First-principles data

According to B3LYP-D4/C-PCM with no outer waters, aqueous [Cr(C5H7O2)(OH)(H2O)3]⁺ (octahedral, quartet, ligand bound by 2 carbonyl O; ligand, in any protonation state: acetylacetonate) has a bond length from Cr to the ligand's carbonyl O of 1.933 Å, a bond length from Cr to hydroxide of 1.875 Å, a shortest bond length from Cr to water of 2.074 Å and a longest bond length from Cr to water of 2.110 Å.